Calculated properties

compound & space group & theory & result \\
\hline
Rh3Co7 & Amm2 & DFT (PBEsol) & lowest zone-center optical phonon frequency (negative if imaginary) 138.9 cm⁻¹ \\
SrMgZn & P-6m2 & DFT (PBEsol) & formation enthalpy -0.1 eV/atom \\